Computed values

| Compound | Space group | Case | Theory | Remark | Result |
|---|---|---|---|---|---|
| PtO2N2 | R-3m | H(i) | r2SCAN+rVV10 with HSE06 band edges | - | zero-phonon line for hole capture in charge state 0 2.17 eV; lattice relaxation energy for hole capture by the 0 charge state 1.66 eV |
| 2H-tungsten disulphide | P6_3/mmc | Nb(W), at the chemical potential limit most favorable to the defect | r2SCAN+rVV10 with HSE06 band edges | - | defect formation energy of the 0 charge state for EF at the valence band edge 0.30 eV; defect formation energy of the -1 charge state for EF at the valence band edge 0.40 eV |
| titanium(IV) sulfide | R-3m | Ti(i) | r2SCAN+rVV10 with HSE06 band edges | further charges may be stable | ε(+/0) − Ev 0.65 eV; Ec − ε(+/0) 0.00 eV |
| (001) MgHgZn2Se4 surface | I-42m | top layer half a plane of Zn, then 2 Se | r2SCAN+rVV10 | - | mean of the two principal surface stresses (tension positive) -0.2 N/m |
| C5H9Cl5MoNO2 | P21 | (100) surface, ending in H over H, half a plane of H, 2 C, half a plane of H, OH and Cl, from the bulk band edges | r2SCAN+rVV10 | - | VBM depth below vacuum 5.49 eV |
| (0001) CoNi4 surface | R-3m | top layer Ni, then Ni and Co | r²SCAN | - | vacuum work function 4.93 eV |
| zircon-type hafnium orthosilicate | - | C interstitial migration, +4 charge state | HSE | this method missed its lab check | [0 0 1] migration barrier 2.06 eV |
| YCo(CN)6 | P63/mmc | (11-20) surface, ending in 2 C over 2 N and YCoC2N2 | r²SCAN | - | mean of the two principal surface stresses (tension positive) 0.2 N/m |
| orthorhombic palladium diselenide | - | dilute Rh impurity | r2SCAN+rVV10 | it replaces Pd | dissolution energy at saturation 0.73 eV; volume difference relative to the pure host -5.0 Å³ per solute atom |
| K4Er3ScO8 | R-3m | F(O), site multiplicity 18, Wyckoff letter h, frac. coords 0.16 0.84 0.56 | r2SCAN with HSE06 band edges | further charges may be stable | spectral width of the emission at T = 300 K (h⁺ capture, initial q = 0) 0.69 eV |
| SrGeO3 | Pm-3m | O vacancy | r2SCAN with HSE06 band edges | further charges may be stable; The perfect crystal gains by a distortion that a defect or a carrier set off in another calculation, so it is probably unstable at 0 K, and these numbers are for the undistorted form | ε(2+/+) − Ev 1.98 eV; Ec − ε(2+/+) 0.02 eV; ε(+/0) − Ev 2.00 eV; Ec − ε(+/0) 0.01 eV |
| BaGeOF4 | Pbcm | Va(O) | DD-RSH-CAM | further charges may be stable | ε(2+/0) − Ev 5.12 eV; Ec − ε(2+/0) 4.18 eV; ε(0/2-) − Ev 6.92 eV; Ec − ε(0/2-) 2.38 eV |
| Mg2SnSiAs4 | I-4 | Li(Mg), Wyckoff site 2c, atomic coordinates 0, 0.5, 0.25 | r2SCAN+rVV10 with HSE06 band edges | - | number of singly occupied orbitals in the 0 charge state 1; number of singly occupied orbitals in the -1 charge state 0.00 |
| (11-20) rhombohedral LAO surface | - | top layer 2 O, then O | r²SCAN | - | outward relaxation of surface O atoms relative to the slab center -0.24 Å |
| (100) barium hexatitanate surface | P-1 | top layer O, then O and TiO, from the bulk band edges | r²SCAN | - | electron affinity (EA) 4.28 eV |
| cesium hydroxide | Pnma | N(O), at the chemical potential limit most favorable to the defect | r2SCAN with HSE06 band edges | - | defect formation energy E^f for a mid-gap Fermi level 2.29 eV |
| AcSF | P4/nmm | Ce(Ac), at the chemical potential limit most favorable to the defect | r2SCAN with HSE06 band edges | - | defect formation energy of the +1 charge state for EF at the valence band edge -0.78 eV; defect formation energy of the 0 charge state for EF at the valence band edge 0.13 eV; defect formation energy of the -1 charge state for EF at the valence band edge 3.65 eV |
| Mg2PdO4 | Cmmm | (201) surface, ending in O over Mg2PdO2 | r²SCAN | - | E_surf 1.29 J/m² |
| hexagonal boron nitride | P6_3/mmc | P interstitial migration, -1 charge state | HSE | - | barrier to migration along the (0 0 1) plane 0.58 eV |
| Ga2SiSe | I-42d | Ni on Ga's site | r2SCAN with HSE06 band edges | further charges may be stable | no-phonon line energy for electron trapping by the defect in charge state 0 0.97 eV; relaxation energy E_rel (electron capture, initial charge 0) 0.16 eV; mean phonon energy ħω for electron capture at q = 0 24 meV; lower bound on the electron–phonon coupling strength (Huang–Rhys S) for electron capture at defect charge 0 6.9; classical ΔEb for nonradiative electron capture at charge 0 0.99 eV; emission peak energy for radiative electron capture in charge state 0 0.81 eV |
| baddeleyite-type hafnia | - | Si(Hf)-Zr(Hf) associate | PBE0 | some electrons of Si_Hf–Zr_Hf(-2) may be the host's own | ε(-/2-) − Ev 5.36 eV |
| aluminium vanadate | P-1 | Va(O), 2i site, fractional coordinates 0.16, 0.37, 0.67, growth regime where this defect forms most readily | r2SCAN with HSE06 band edges | further charges may be stable | defect formation energy E^f for a mid-gap Fermi level 2.77 eV |
| beta-NaFeO2-type zinc germanium nitride | - | N(Zn) | r2SCAN with HSE06 band edges | - | ε(3+/2+) − Ev 0.27 eV; Ec − ε(3+/2+) 2.98 eV; ε(2+/+) − Ev 0.80 eV; Ec − ε(2+/+) 2.45 eV; ε(+/0) − Ev 1.68 eV; Ec − ε(+/0) 1.58 eV |
| sillenite bismuth silicon oxide | - | neutral Va(O), Wyckoff position 24f (0.01, 0.37, 0.75), in the O-rich limit | r²SCAN | - | formation energy 3.28 eV |